Within r²SCAN shifted to the HSE06 gap, HgKF4 [No. 140] is found to have a refractive index at 589 nm (E ⊥ c) of 1.71 and a refractive index for 589 nm light polarised parallel to the c-axis of 1.84. AlSr3Sb3 [No. 64] was studied in r²SCAN+rVV10 shifted to the HSE06 gap, where its index of refraction along a at a wavelength of 589 nm equals 3.83, its b-axis refractive index at 589 nm equals 3.77 and its refractive index for 589 nm light polarised parallel to the c-axis equals 3.64. Ni4Zr3Sb2As2 [No. 121] was studied in r²SCAN shifted to the HSE06 gap, where its refractive index at 589 nm (E ⊥ c) equals 4.80 and its refractive index for 589 nm light polarised parallel to the c-axis equals 4.63. Mo2WSe2S4 [No. 187] was studied in r²SCAN+rVV10 shifted to the HSE06 gap, where its refractive index at 589 nm (E ⊥ c) equals 4.64 and its refractive index for 589 nm light polarised parallel to the c-axis equals 3.19.